Computed values

According to DFT-LDA, rhombohedral CoNi3Si4 (R3) (at the lattice parameters of PtNi3Si4) has a density of states within about 0.2 eV of the Fermi level of 0.452 states/eV per atom.